DFT results

Fe(PF3)(g) + e⁻ → Fe(g) + PF3⁻(g)
functional: PBE0-D3(BJ)//ωB97X-D3(BJ)
remark: not checked against measurements; a ground state's spin is unsure
thermochemical threshold Eth(0 K): 0.48 eV

the gas-phase dissociative electron attachment e⁻ + GaMeF → GaF + CH3⁻
functional: PBE0-D3(BJ)//ωB97X-D3(BJ)
remark: not checked against measurements
thermochemical threshold Eth(0 K): 0.86 eV